We ran r²SCAN+rVV10 on a surface Al atom (bonded to 8 Al, and to O of the adsorbate; level with the adsorbate-free surface's top heavy atom; one of 2 alike) beside the adsorbed product of the step OMe* → H2C=O* + H* (earlier: OMe is adsorbed alone) on clean Al(111) (adsorption density 0.91 nm⁻²) (remark: the product may have lower forms) and found that its shortest bond length Al-Al is 2.71 Å, its longest bond length Al-Al is 2.89 Å and its bond length Al-O (to the adsorbate) is 1.87 Å.